r2SCAN run on NiPd4Au2 [Cmmm, orthorhombic] finished: N(E_F) with SOC = 0.61 per eV per atom
r2SCAN run on Mn2CoNi2PtAl2 [P-4m2, tetragonal] finished: unscreened free-carrier plasma energy ħω_p = 5.78 eV, minimum Drude plasma frequency over polarization directions = 5.54 eV, lowest volume plasmon energy E_p = 16.54 eV, fraction of incident sunlight absorbed by an opaque specimen = 43 %, T_lum (film thickness 10 nm) = 32 %, width of the hyperbolic region = 0.00 eV